First-principles data

With LAK with a full core hole on r²SCAN geometries, we obtain for an O atom (neighbours Zn at 1.98 Å (which has 4 O), Zn at 1.99 Å (5 O), In at 2.04 Å (4 O), Zn at 2.18 Å (4 O); 3.21 Å from the defect) at an O vacancy (charge +2; the missing O was bonded to 2 In and 1 Ga; nearest metals Ga at 1.9 Å, In at 2.4 Å, In at 2.6 Å, Ga at 3.5 Å and Ga at 3.5 Å) in InGaZnO4 (amorphous, quench rate = 270 K/ps) (1 eV broadening applied, energy calibrant: measured ZnO peak) (remark: not checked against measurements; a learned potential made the glass) a cross section at the 1st of 5 maxima in the O K-edge NEXAFS spectrum of 0.34 Mb, an oxygen K-edge photoabsorption cross section at peak 2 of 5 of 0.97 Mb, a σ_abs at the 3rd of 5 O K-edge peaks of 0.71 Mb, an oxygen K-edge X-ray absorption cross section at peak 4 of 5 of 0.50 Mb and an oxygen K-edge X-ray absorption cross section at peak 5 of 5 of 0.42 Mb. Calculations on an O atom (neighbours Ga at 1.85 Å (which has 4 O), Ga at 1.86 Å (4 O), In at 2.15 Å (5 O)) in amorphous indium gallium zinc oxide with an atomic ratio of In:Ga:Zn = 1:3:2 (pristine, quenched model 3, 1 eV broadening, energies calibrated against the measured ZnO peak) with r²SCAN with half a core hole (remark: not checked against measurements; a learned potential made the glass) yield a cross section at the 1st of 2 maxima in the O K-edge NEXAFS spectrum of 0.97 Mb and an oxygen K-edge photoabsorption cross section at peak 2 of 2 of 1.26 Mb. With r²SCAN with a full core hole, we obtain for an O atom (of a hydroxyl; neighbours Zn at 2.06 Å (which has 5 O), Ga at 2.08 Å (5 O), In at 2.12 Å (6 O); H at 0.997 Å; 1.0 Å from the defect) at interstitial H (charge +1; as a hydroxyl; nearest metals Zn at 2.5 Å, Ga at 2.5 Å, In at 2.6 Å, Ga at 2.7 Å and In at 2.8 Å) in amorphous indium gallium zinc oxide with an atomic ratio of In:Ga:Zn = 2:1:1 (1 eV broadening applied, energy calibrant: measured ZnO peak) (remark: not checked against measurements; a learned potential made the glass) a cross section at the 1st of 2 maxima in the O K-edge NEXAFS spectrum of 1.24 Mb and an oxygen K-edge photoabsorption cross section at peak 2 of 2 of 1.30 Mb. Calculations on an O atom (neighbours Ga at 2.02 Å (which has 6 O), In at 2.17 Å (6 O), In at 2.19 Å (6 O), In at 2.22 Å (6 O)) in amorphous indium gallium zinc oxide with an atomic ratio of In:Ga:Zn = 3:1:2 (pristine, quenched model 3, 1 eV broadening, energies calibrated against the measured ZnO peak) with r²SCAN with half a core hole (remark: not checked against measurements; a learned potential made the glass) yield a cross section at the 1st of 2 maxima in the O K-edge NEXAFS spectrum of 0.76 Mb and an oxygen K-edge photoabsorption cross section at peak 2 of 2 of 1.35 Mb. With r²SCAN with half a core hole, we obtain for an O atom (neighbours Ga at 1.87 Å (which has 4 O), In at 2.11 Å (5 O), In at 2.22 Å (6 O), In at 2.58 Å (4 O); 2.07 Å from the defect) at an O vacancy (charge 0; the missing O was bonded to 3 In and 1 Ga; nearest metals In at 1.3 Å, Ga at 2.0 Å, In at 2.4 Å, In at 2.5 Å and Zn at 3.1 Å) in amorphous In-Ga-Zn oxide (In:Ga:Zn = 1:2:1) (1 eV broadening, energy scale calibrated to ZnO's measured peak) (remark: not checked against measurements; a learned potential made the glass) a cross section at the 1st of 3 maxima in the O K-edge NEXAFS spectrum of 1.21 Mb, an oxygen K-edge photoabsorption cross section at peak 2 of 3 of 0.75 Mb and a σ_abs at the 3rd of 3 O K-edge peaks of 0.96 Mb. With r²SCAN with half a core hole, we obtain for an O atom (neighbours Zn at 2.01 Å (which has 4 O), In at 2.07 Å (4 O), In at 2.20 Å (6 O); 2.69 Å from the defect) at an O vacancy (charge +2; the missing O was bonded to 2 In and 2 Zn; nearest metals Zn at 2.1 Å, In at 2.3 Å, In at 2.5 Å, Zn at 3.0 Å and Zn at 3.1 Å) in a-InZnO (In:Zn = 1:1) (1 eV broadening applied, energy calibrant: measured ZnO peak) (remark: not checked against measurements; a learned potential made the glass) a cross section at the 1st of 3 maxima in the O K-edge NEXAFS spectrum of 0.95 Mb, an oxygen K-edge photoabsorption cross section at peak 2 of 3 of 0.99 Mb and a σ_abs at the 3rd of 3 O K-edge peaks of 0.43 Mb. With r²SCAN with half a core hole, we obtain for an O atom (neighbours Ga at 1.83 Å (which has 4 O), Zn at 1.98 Å (4 O), In at 2.14 Å (5 O)) in amorphous In-Ga-Zn oxide (In:Ga:Zn = 1:1:4) (defect-free, quenched sample 3, 1 eV broadening, energy scale calibrated to ZnO's measured peak) (remark: not checked against measurements; a learned potential made the glass) a cross section at the 1st of 3 maxima in the O K-edge NEXAFS spectrum of 1.12 Mb, an oxygen K-edge photoabsorption cross section at peak 2 of 3 of 0.64 Mb and a σ_abs at the 3rd of 3 O K-edge peaks of 0.52 Mb. Calculations on an O atom (neighbours In at 2.08 Å (which has 5 O), Ga at 2.09 Å (5 O), In at 2.12 Å (5 O), Zn at 2.14 Å (5 O)) in amorphous indium gallium zinc oxide with an atomic ratio of In:Ga:Zn = 5:1:6 (pristine, quenched model 4, 1 eV broadening, energies calibrated against the measured ZnO peak) with LAK with a full core hole on r²SCAN geometries (remark: not checked against measurements; a learned potential made the glass) yield a cross section at the 1st of 4 maxima in the O K-edge NEXAFS spectrum of 1.06 Mb, an oxygen K-edge photoabsorption cross section at peak 2 of 4 of 0.66 Mb, a σ_abs at the 3rd of 4 O K-edge peaks of 0.64 Mb and an oxygen K-edge X-ray absorption cross section at peak 4 of 4 of 0.38 Mb. With r²SCAN with half a core hole, we obtain for the mean spectrum of 8 random O atoms in amorphous In-Ga-Zn oxide (In:Ga:Zn = 2:1:2) (defect-free, quenched sample 3, 1 eV broadening, energy scale calibrated to ZnO's measured peak) (remark: not checked against measurements; a learned potential made the glass) a maximum cross section σ_max of the sole O K-edge absorption peak of 1.03 Mb. With LAK with a full core hole on r²SCAN geometries, we obtain for an O atom (neighbours Ga at 1.84 Å (which has 4 O), Ga at 1.92 Å (4 O), In at 2.09 Å (5 O); 2.4 Å from the defect) at an O vacancy (charge +2; the missing O was bonded to 2 In and 1 Ga; nearest metals In at 2.2 Å, In at 2.2 Å, Ga at 2.3 Å, Ga at 3.5 Å and Ga at 3.5 Å) in a-InGaO (In:Ga = 1:1) (1 eV broadening applied, energy calibrant: measured ZnO peak) (remark: not checked against measurements; a learned potential made the glass) a cross section at the 1st of 3 maxima in the O K-edge NEXAFS spectrum of 1.00 Mb, an oxygen K-edge photoabsorption cross section at peak 2 of 3 of 0.85 Mb and a σ_abs at the 3rd of 3 O K-edge peaks of 0.72 Mb. With LAK with a full core hole on r²SCAN geometries, we obtain for an O atom (neighbours In at 2.10 Å (which has 5 O), In at 2.18 Å (5 O), In at 2.18 Å (5 O), In at 2.52 Å (6 O)) in amorphous In-Ga-Zn oxide (In:Ga:Zn = 10:1:1) (defect-free, quenched sample 3, 1 eV broadening, energy scale calibrated to ZnO's measured peak) (remark: not checked against measurements; a learned potential made the glass) a cross section at the 1st of 3 maxima in the O K-edge NEXAFS spectrum of 1.09 Mb, an oxygen K-edge photoabsorption cross section at peak 2 of 3 of 0.77 Mb and a σ_abs at the 3rd of 3 O K-edge peaks of 0.74 Mb. Calculations on an O atom (neighbours Ga at 1.91 Å (which has 5 O), Ga at 1.93 Å (5 O), In at 2.13 Å (5 O); 3.03 Å from the defect) at an O vacancy (charge 0; the missing O was bonded to 1 In and 2 Ga; nearest metals Ga at 2.0 Å, In at 2.0 Å, Ga at 2.7 Å, Ga at 3.2 Å and In at 3.5 Å) in a-InGaO (In:Ga = 3:1) (1 eV broadening applied, energy calibrant: measured ZnO peak) with LAK with a full core hole on r²SCAN geometries (remark: not checked against measurements; a learned potential made the glass) yield a cross section at the 1st of 3 maxima in the O K-edge NEXAFS spectrum of 1.15 Mb, an oxygen K-edge photoabsorption cross section at peak 2 of 3 of 0.68 Mb and a σ_abs at the 3rd of 3 O K-edge peaks of 0.47 Mb. With LAK with a full core hole on r²SCAN geometries, we obtain for an O atom (neighbours In at 2.12 Å (which has 5 O), In at 2.16 Å (6 O), In at 2.25 Å (6 O), In at 2.37 Å (6 O)) in amorphous In-Ga-Zn oxide (In:Ga:Zn = 4:2:3) (defect-free, quenched sample 1, 1 eV broadening, energy scale calibrated to ZnO's measured peak) (remark: not checked against measurements; a learned potential made the glass) a cross section at the 1st of 2 maxima in the O K-edge NEXAFS spectrum of 1.10 Mb and an oxygen K-edge photoabsorption cross section at peak 2 of 2 of 0.70 Mb. With r²SCAN with a full core hole, we obtain for an O atom (of a hydroxyl; neighbours Zn at 2.01 Å (which has 4 O), Zn at 2.08 Å (5 O), In at 2.36 Å (6 O); H at 0.970 Å; 0.97 Å from the defect) at interstitial H (charge +1; as a hydroxyl; nearest metals Zn at 2.4 Å, Zn at 2.6 Å, Zn at 2.9 Å, In at 2.9 Å and In at 3.4 Å) in amorphous indium gallium zinc oxide with an atomic ratio of In:Ga:Zn = 1:1:2 (1 eV broadening applied, energy calibrant: measured ZnO peak) (remark: not checked against measurements; a learned potential made the glass) a cross section at the 1st of 3 maxima in the O K-edge NEXAFS spectrum of 1.16 Mb, an oxygen K-edge photoabsorption cross section at peak 2 of 3 of 0.51 Mb and a σ_abs at the 3rd of 3 O K-edge peaks of 0.48 Mb. With r²SCAN with a full core hole, we obtain for an O atom (neighbours Zn at 1.96 Å (which has 4 O), Zn at 1.98 Å (4 O), In at 2.16 Å (5 O), In at 2.28 Å (6 O)) in amorphous indium gallium zinc oxide with an atomic ratio of In:Ga:Zn = 5:1:3 (pristine, quenched model 3, 1 eV broadening, energies calibrated against the measured ZnO peak) (remark: not checked against measurements; a learned potential made the glass) a cross section at the 1st of 2 maxima in the O K-edge NEXAFS spectrum of 1.22 Mb and an oxygen K-edge photoabsorption cross section at peak 2 of 2 of 0.78 Mb. With r²SCAN with a full core hole, we obtain for an O atom (neighbours Ga at 1.90 Å (which has 5 O), Ga at 1.93 Å (5 O), Ga at 2.00 Å (5 O)) in glassy Ga2O3 (pristine, quenched model 1, 1 eV broadening, energies calibrated against the measured ZnO peak) (remark: not checked against measurements; a learned potential made the glass) a cross section at the 1st of 4 maxima in the O K-edge NEXAFS spectrum of 1.30 Mb, an oxygen K-edge photoabsorption cross section at peak 2 of 4 of 0.88 Mb, a σ_abs at the 3rd of 4 O K-edge peaks of 0.49 Mb and an oxygen K-edge X-ray absorption cross section at peak 4 of 4 of 0.44 Mb. With r²SCAN with a full core hole, we obtain for an O atom (neighbours Ga at 1.89 Å (which has 5 O), Zn at 1.99 Å (4 O), In at 2.13 Å (6 O), In at 2.48 Å (6 O)) in amorphous indium gallium zinc oxide with an atomic ratio of In:Ga:Zn = 1:3:6 (pristine, quenched model 4, 1 eV broadening, energies calibrated against the measured ZnO peak) (remark: not checked against measurements; a learned potential made the glass) a cross section at the 1st of 3 maxima in the O K-edge NEXAFS spectrum of 0.91 Mb, an oxygen K-edge photoabsorption cross section at peak 2 of 3 of 0.88 Mb and a σ_abs at the 3rd of 3 O K-edge peaks of 0.80 Mb. Calculations on an O atom (neighbours In at 2.08 Å (which has 5 O), In at 2.16 Å (6 O), In at 2.17 Å (6 O), In at 2.50 Å (6 O)) in amorphous indium gallium zinc oxide with an atomic ratio of In:Ga:Zn = 4:1:1 (pristine, quenched model 2, 1 eV broadening, energies calibrated against the measured ZnO peak) with r²SCAN with a full core hole (remark: not checked against measurements; a learned potential made the glass) yield a cross section at the 1st of 2 maxima in the O K-edge NEXAFS spectrum of 0.99 Mb and an oxygen K-edge photoabsorption cross section at peak 2 of 2 of 0.76 Mb.